First-principles data

compound	system	functional	shortest Al–Ir interatomic distance [angstrom]	Bader charge of the Al solute [e]	expansion normal to the boundary relative to the clean boundary [angstrom]
Al-decorated Σ5(001) twist GB in fcc-Ir	substituting for Ir, 2.71 solute atoms per nm²	r2SCAN	2.47	2.25	-0.03